compound  space group  system  theory  remark  result
Fe2LiO3  No. 2  -  r²SCAN+U  -  crystallographic density Dx 4.85 g/cm^3; energy above the convex hull of competing phases 18 meV atom⁻¹
TiNi6Si  Fm-3m  -  r2SCAN  -  total magnetic moment per atom 0.0 Bohr magnetons per atom
Ca(O2)2  C2  -  r2SCAN  -  largest local moment 0.31 Bohr magnetons; volume magnetization μ0M 0.00 T; E(lowest non-FM order) − E(FM) -1 meV per magnetic atom
TiCu2Rb2Se4  No. 16  -  r2SCAN  the crystal is unstable  reaction energy for release of solid selenium 1.08 eV per Se atom
WNbTa3B5  No. 38  -  PBE  -  theoretical band gap 0.0 eV
MgYbC3  No. 12  -  r2SCAN  -  crystallographic density Dx 5.73 g/cm^3; energy above the convex hull of competing phases 30 meV atom⁻¹; cohesive energy 5.46 eV atom⁻¹; DOS at EF 0.19 per eV per atom
Mn6Ir2N  P4/mmm  -  r2SCAN  -  crystallographic density Dx 10.44 g/cm^3; energy above the convex hull of competing phases 22 meV atom⁻¹; cohesive energy 4.69 eV atom⁻¹; DOS at EF 0.45 per eV per atom
Cd3Mn2S5  I-4m2  -  HSE06  -  theoretical smallest direct band-gap energy Eg,dir 2.58 eV
VCuLi2S4  No. 111  -  HSE06  -  theoretical band gap 2.2 eV
Cs2NaBiO4  P21/m  -  PBE  -  crystallographic density Dx 5.03 g/cm^3; energy above the convex hull of competing phases 21 meV atom⁻¹; cohesive energy 3.45 eV atom⁻¹
NiFeO5P  No. 15  element: Ni  r²SCAN+U+V (U and V by linear response)  -  r2SCAN+U+V max. site moment 4.03 Bohr magnetons
MnW8Nb  No. 160  -  r2SCAN  -  modulus of rigidity (G) 121 GPa; modulus of elasticity 317 GPa